{"compound": "cesium lutetium copper sulfide (CsLu2CuS4)", "space_group": "No. 63", "method": "r2SCAN meta-GGA", "Lu quadrupolar coupling magnitude [MHz]": 292, "highest Lu NQR frequency [MHz]": 61.1, "electric field gradient Vzz at Cu [×10²¹ V/m²]": -3.40, "asymmetry parameter of the electric field gradient at Cu": 0.45, "Cu quadrupolar coupling magnitude [MHz]": 18.1, "highest Cu NQR frequency [MHz]": 9.33}
{"compound": "P2S7", "space_group": "P21/c", "method": "r2SCAN+rVV10", "electron density-of-states effective mass [m_0]": 2.8, "effective density of states in the conduction band at room temperature [cm⁻³]": 1.2e+20, "ΔE to next CB [eV]": 0.00, "mh* [m_0]": 1.8, "effective hole mass for density of states calculations [m_0]": 2.8, "valence band effective density of states Nv at room temperature [cm⁻³]": 1.2e+20}
{"compound": "PdSiTe4", "space_group": "No. 12", "method": "r2SCAN+rVV10", "reflectance at 450 nm [%]": 45, "reflectance at 550 nm [%]": 56, "reflectance at 633 nm [%]": 58, "reflectance at 650 nm [%]": 58}
{"compound": "cerium americium zirconium oxide (CeAmZr2O7)", "space_group": "No. 74", "method": "r2SCAN+U", "effective mass of electrons [m_0]": 19.00}
{"compound": "Mg-Zr-Ga-Al compound MgZrGaAl", "space_group": "No. 47", "method": "r2SCAN meta-GGA", "formation energy from the elements [eV atom⁻¹]": -0.44}
{"compound": "SrOsO3", "space_group": "C2/m", "method": "HSE06 hybrid DFT", "calculated E_gap [eV]": 2.26}
{"compound": "strontium calcium bismuth oxide (Sr2CaBiO6)", "space_group": "No. 14", "method": "r2SCAN meta-GGA", "saturation magnetization [T]": 0.077, "spin polarization at EF [%]": -100}
{"compound": "cesium sodium cerium bromide (CsNaCeBr6)", "space_group": "No. 163", "method": "r2SCAN+rVV10", "mean Bader effective charge QB of Cs [e]": 0.88, "mean Bader effective charge QB of Na [e]": 0.87, "mean Bader effective charge QB of Ce [e]": 2.07, "mean Bader effective charge QB of Br [e]": -0.64}